## ScI3* dissociation to ScI2* and I* on the Al/Sc-terminated Al3Sc(111) surface at a preadsorbed Al coverage of 16.4 nm⁻², supercell area of 1.16 nm²
rev-vdW-DF2 results
remark: the barrier may be too high, as the path starts above the reactants' lowest state; the saddle has no imaginary mode on a rigid slab; the surface itself rearranges; the saddle is mainly another motion than the bond's breaking
transition-state Sc–I bond length for the bond being broken: 4.75 Å
zero-point energy contribution to the forward activation barrier: 0.00 eV